Simulation summary

Calculations on [Mg(NbOF$_{5}$)(pyrazine)2]_n (ε = +0.9%) with r2SCAN-D4 yield a binding of CO2 of 48.4 kJ/mol, a binding of C2H2 of 50.7 kJ/mol and a binding of Xe of 29.7 kJ/mol.